Calculated properties

Compound	Symmetry	System	Theory	Result
rhombohedral In7AsSb6	#160	-	WC	density of states N(E) averaged over approximately EF ± 0.4 eV 0.072 states/eV per atom
monoclinic Sc4BiTe2Se	#10	neutral missing Te atom (site 1 of 2), 32 atoms per supercell	PBEsol	density of states N(E) averaged over approximately EF ± 0.4 eV 0.603 states/eV per atom
trigonal NaBa3Ta2O9	#164	-	HSE06	density of states N(E) averaged over approximately EF ± 0.4 eV 0.503 states/eV per atom
monoclinic Fe3Pt5	#15	Fe-site Al (next to 4 Fe and 8 Pt), 1 out of 12	r²SCAN+rVV10	density of states N(E) averaged over approximately EF ± 0.4 eV 0.573 states/eV per atom; electron spin polarization in an energy window around EF -43.62 %; total magnetic moment per cell 42.89 Bohr magnetons; largest single-site spin moment (m_max) 3.420 Bohr magnetons